Simulation summary

Calculations on Fm-3m LaSe(100) on Fm-3m Cu(111) with r2SCAN+rVV10 yield a work of separation of 1.73 J/m², a shortest distance across of 2.75 Å and a contact potential of -2.68 eV.